Calculated properties

Formula, System, Functional, Remark, "Se 3d5/2 binding energy (referenced to the Fermi level, calibrated to one measured line) [eV]"
Ir(111) surface with a 1/4 ML (2×2) oxygen overlayer in fcc hollow sites, "Se atom (bonded to 2 H, and to Ir of the surface) of intact adsorbed H2Se, θ = 0.98 nm⁻²", r²SCAN ΔSCF on r²SCAN+rVV10 geometries, "its lab check passed, but had no case like this; its calibration, in a metal, may not carry over", 56.07